DFT results

Na2CdS2 [Ibam, No. 72], (211) surface plane
functional: r2SCAN+rVV10
surface formation energy: 0.47 J m⁻²

RuRh7 [Fm-3m]
functional: phonons alone in r2SCAN, at 300 K
conduction-electron mean free path at 300 K calculated with r2SCAN plus any correction for spin-orbit interaction: 6.1 nm
phonon contribution to the electrical resistivity at 300 K: 7.17 uOhm cm

CdAs2O6 [P-31m, No. 162]
functional: G₀W₀@r2SCAN
onset of fast impact ionization (II) by conduction electrons in one-shot GW: 10.66 eV
calculated G₀W₀ bandgap Eg entering the impact ionisation rates: 4.86 eV
G0W0 onset energy for rapid impact ionization by hot holes: 7.4 eV
hot-electron lifetime 15 eV above the conduction band edge (G0W0): 5.60 fs

InSnBr3 [R3c, No. 161], (0001) surface plane
functional: r2SCAN+rVV10
surface formation energy: 0.16 J m⁻²